isolated Pt adatom on Pt(111) with 0.25 ML Cl
functional: DFT-PBEsol
remark: the clean slab's structure differs between functionals; the added element's arrangement is assumed
distance to the nearest Cl atom (at the easiest hop's saddle): 2.25 Å
height above the clean surface's outermost atom (at the easiest hop's saddle): 0.43 Å
Bader charge (at the easiest hop's saddle): 0.26 e
magnitude of its Hirshfeld spin moment (at the easiest hop's saddle): 0.00 μB